## SiH₂I₂ adsorbed on Si-terminated CoSi₂(111) precovered with 5.4 Co per nm², lateral cell area: 1.12 nm²
rev-vdW-DF2 results
remark: this method missed its lab check on clean surfaces; an adsorbed state may be short-lived; it may split as it lands; it binds differently on the clean surface
change in adsorption energy from the clean surface (positive if weaker): -2.32 eV